## Na₂PdH₃ (Immm, no. 71)
linear response in PBEsol results
λe-ph: 0.44

## half-Heusler MgPtSb
linear response in PBEsol results
λe-ph: 0.39